Computed values

formula, case, theory, remark, electronic reaction energy [eV], reaction free energy with each gas at 1 bar (200 °C) [eV], reaction free energy with each gas at 1 bar (300 °C) [eV], reaction free energy with each gas at 1 bar (400 °C) [eV]
reaction TiI4(g) + 3/2 Si3H8(g) → TiSi2(s) + SiI4(g) + 3 H2(g) + 3/2 SiH4(g), -, rev-vdW-DF2, "this method missed its lab check, putting depositions too far uphill", -0.50, -1.83, -2.07, -2.32
reaction Ni(acac)2(g) + 23/2 O2(g) → Ni(s) + 10 CO2(g) + 7 H2O(g), acac: acetylacetonate, optB88-vdW//rev-vdW-DF2, "this method missed its lab check, putting depositions too far uphill", -46.92, -49.56, -50.15, -50.73
reaction Hf(CH3O)(MeCp)2(CH3)(g) + SiH3Cl(g) → HfSi(s) + 2 cyclo[C(CH2)CHCHCHCH](g) + HCHO(g) + 2 H2(g) + CH4(g) + HCl(g), -, RPBE//rev-vdW-DF2, "this method missed its lab check, putting depositions too far uphill", 4.67, 0.97, 0.30, -0.36
reaction Sc(Me-amd)3(g) + 1/3 Si3H8(g) → ScSi(s) + 3 C2H4(g) + 6 HCN(g) + 35/6 H2(g), "Me-amd: N,N'-dimethylacetamidinate", RPBE//rev-vdW-DF2, "this method missed its lab check, putting depositions too far uphill", 11.87, 1.11, -0.78, -2.67